crystal, symmetry, system, functional, remark, result, experiment
Ru Σ7(21-30) grain boundary with Pd, -, -, our DFT code (PBE), -, ideal work of separation 4.56 J/m^2; embrittling potency ΔE_emb 0.773 eV per solute; ΔE_seg of the most weakly bound solute -0.679 eV; GB excess volume 0.805 Å, -
"BP with Be impurities at 10^19.2 cm⁻³, grown at 1100 °C under conditions corresponding to 0.5 on a scale from anion-poor (0) to anion-rich (1)", -, -, VASP (PBEsol with hybrid band edges), -, decimal logarithm of the hole number density per cubic centimetre 19.10; acceptor level measured from the valence-band edge 0.0792 eV; dopant supersaturation 0.172 eV, -
HO-Si(NH)-S-Si-OH dimer model with +0.5% imposed strain, -, -, "Quantum ESPRESSO (PBE, equivalent core)", -, "nitrogen 1s binding-energy shift ΔE_B -1.30 eV; ΔBE(Si 2p, right atom) 1.41 eV", -
MgHgGeS₄, "I-4, #82", -, hybrid DFT (HSE06), -, calculated band gap 2.67 eV, -
"AlN: AlN with 2 Ge added, and 2 Al and 1 N removed, in charge state +1, structure 4d89af", -, -, our DFT code (PBEsol), -, energy relative to the initial configuration -1.28 eV, -
HgNbS₂, "P-6m2, #187", -, DFT (PBE), -, volumetric mass density 6.47 g/cm3; energy relative to the most stable decomposition products -14 meV/atom; crystal binding energy relative to isolated atoms 4.13 eV per atom; N(E_F) 0.60 per eV per atom, -
"4H-SiC sample with 10^20.4 aluminum impurity atoms per cubic centimeter, grown at an anion share of 0.8 and a temperature of 2100 °C", -, -, HSE06 defect energies in mass action, "in holes, at the solubility limit", log10 of the maximum achievable doping in cm⁻³ 19.15, -
Ca₂NdNbO₆, "R3, #146", "element: O, temperature: 1200, vacancies: 2", "PET-OMat, by classical dynamics", -, log₁₀ of the oxygen self-diffusion coefficient (or its upper limit) from molecular dynamics with a universal machine-learning potential at 1200 K with 2% of O sites vacant -6.14 cm²/s; base-10 logarithm of the oxygen ion conductivity (or its upper limit) at 1200 K with 2% vacancies on the oxygen sublattice from molecular dynamics using a universal machine-learning potential -0.92 S/cm, -
Pb₂BrF₃, "P-3m1, #164", -, hybrid DFT (HSE06), -, calculated band gap 5.03 eV, -
příbramite (CuSbSe2), Pnma, -, DFT (r2SCAN), -, formation enthalpy -0.17 eV per atom, "formation enthalpy -98.5 kJ/mol (298 K, EMF)"
Nb₃TeCl₇, "P3m1, #156", -, r2SCAN+rVV10, -, magnetic moment per atom 0.00 μB per atom, -
Li₂RaBaH₆, "P4/mmm, #123", -, DFT (r2SCAN), -, r2SCAN electronic dielectric constant 4.45, -